Computed values

Compound; Space group; Functional; Calculated band gap [eV]
HfAgZn4; No. 123; SCAN; 0.00